{"formula": "GaAl4P4As", "sg": "R3m", "case": "(11-20) surface, 3.9 Å film", "xc": "AM05", "remark": "doubtful: it includes the strain energy of another functional's geometry", "surface energy σ [J/m²]": 0.73}
{"formula": "ordered InSe0.5S0.5", "sg": "#31", "case": "(100) slab, 8.1 Å thick film", "xc": "GGA-PBEsol", "surface energy σ [J/m²]": 0.26}